Y3Ge2 in P4/mbm, no. 127, (101) slab, thickness t = 3.7 Å / HSE06 (remark: doubtful: it includes the strain energy of another functional's geometry) / surface energy 1.43 J/m²
ScHfCoZn in P4mm, no. 99, (110) slab, thickness t = 4.5 Å / HSE06 (remark: doubtful: it includes the strain energy of another functional's geometry) / surface energy 1.77 J/m²